crystal & space group & system & theory & remark & result \\
\hline
Ba$_{2}$SrIn$_{4}$O$_{9}$ & R32 & - & r2SCAN meta-GGA & doubtful & hole effective mass (harmonic mean over directions) 1.889 m_0 \\
MgGaTlSe2Te2 & C2 & +4.5% shear strain between [001] and [010] & HSE06 hybrid DFT & - & theoretical band gap 1.3 eV \\